Calculated properties

an independent-particle absorption spectrum (r2SCAN, shifted to HSE06's gap) gives NbOBrCl (C2) (gap: HSE06, wavelength: 496, thickness: 500) a theoretical blueshift of the optical absorption onset from the electronic band gap of 0.24 eV, a 496 nm refractive index of 2.49 and an optical anisotropy Δn (496 nm) of 0.783. an independent-particle absorption spectrum (r2SCAN, shifted to HSE06's gap) gives GeICl (P21/m) (gap: HSE06, wavelength: 589, thickness: 500) a theoretical blueshift of the optical absorption onset from the electronic band gap of 0.05 eV and an optical anisotropy Δn (589 nm) of 1.612. an independent-particle absorption spectrum (r2SCAN, shifted to HSE06's gap) predicts that TaCa₂N₃ (C2/m) (gap: HSE06, wavelength: 589, thickness: 500) has a theoretical blueshift of the optical absorption onset from the electronic band gap of 0.64 eV, a polarization anisotropy of the absorption onset of 0.27 eV, an optical absorption coefficient α at 589 nm of 0.00 per μm, a theoretical maximum solar cell efficiency for a film 500 nm thick of 9.5 %, a 589 nm refractive index of 3.06 and an optical anisotropy Δn (589 nm) of 0.126. an independent-particle absorption spectrum (r2SCAN, shifted to HSE06's gap) gives RbK₂TeO₃F (Cm) (gap: HSE06, wavelength: 532, thickness: 500) a theoretical blueshift of the optical absorption onset from the electronic band gap of 0.00 eV, a polarization anisotropy of the absorption onset of 0.15 eV, an optical absorption coefficient α at 532 nm of 0.00 per μm, a theoretical maximum solar cell efficiency for a film 500 nm thick of 0.0 % and an Abbe's number of 32.5.